crystal & space group & system & method & remark & result & measured \\
\hline
Ir(001)–Ca-terminated CaZrO₃(010) (orthorhombic perovskite structure) interface & - & - & r2SCAN+rVV10 with HSE06 band edges & - & electron barrier 2.36 eV & - \\
Au(001)–TeO₂(101) (paratellurite structure) interface & - & - & r2SCAN+rVV10 & - & spacing 2.36 Å & - \\
Zn₂Mn₃Cr₃VSbS₈ & P31m & - & r2SCAN & - & calculated band gap 0.0 eV & - \\
HfSi2 on GaP(001) & - & - & r2SCAN & - & interface energy -0.0193 J/m² & - \\
film of NdGa₂(101̄1) on NbFeSb(110) & - & - & r2SCAN+rVV10 & - & shortest distance across 2.50 Å; interface dipole -0.234 eV & - \\
ZnS & Pbam & - & r2SCAN & - & density 4.09 g/cm³; energy above competing phases 17 meV/atom; cohesive energy 3.18 eV/atom & ZnS (hexagonal, P63mc): density = 4.09 g/cm³; ZnS (phase not stated): cohesive energy = 145 kcal/mol (thermochemical cycle) \\
BaWO₄(101)/KAgO(110) heterostructure & - & - & r2SCAN+rVV10 with HSE06 band edges & - & valence offset (film less substrate) -2.48 eV; conduction offset (film less substrate) 0.776 eV & - \\
Ti₂C(100)/SrS(100) & - & - & r2SCAN+rVV10 with HSE06 band edges & this method failed a lab check: a barrier's change between two metals on one substrate & electron barrier 0.637 eV; hole barrier 2.78 eV & - \\
film of MnAs(101̄0) on NaBr(100) & - & - & r2SCAN+rVV10 & this method failed a lab check: work of separation & work of separation 0.207 J/m² & - \\
film of ScN(100) on YN(100) & - & - & r2SCAN+rVV10 & - & work of separation 0.685 J/m²; shortest distance across 2.49 Å; interface dipole 0.192 eV & - \\
Sc₅Cu₂Bi & P4/mmm & - & r2SCAN & - & density 5.66 g/cm³; energy above competing phases 74 meV/atom; cohesive energy 4.09 eV/atom; states at Fermi level 0.80 per eV per atom & - \\
BaF₂(111)/TmOI(001) heterostructure & - & - & r2SCAN+rVV10 with HSE06 band edges & 4f levels left out & valence offset (film less substrate) -2.30 eV; conduction offset (film less substrate) 2.52 eV & - \\
film of BaAg₅(0001) on BaF₂(111) & - & - & r2SCAN+rVV10 & - & shortest distance across 2.59 Å; interface dipole 0.421 eV & - \\
F-43m CuI(111)A on Immm CsO(010) & - & - & r2SCAN+rVV10 with HSE06 band edges & - & valence offset (film less substrate) -0.247 eV; conduction offset (film less substrate) -0.919 eV & - \\
Zr3P & Pnma & (011) surface & PBEsol & - & surface energy 2.0 J/m² & - \\
junction between KTaO₃ and CaSnO₃, (001) orientation, at the in-plane lattice constant of GdScO₃ & - & - & a dielectric-dependent hybrid + spin-orbit coupling & - & hole barrier from the first layer into the second 0.566 eV; calculated first layer's gap 3.80 eV; calculated second layer's gap 4.93 eV & - \\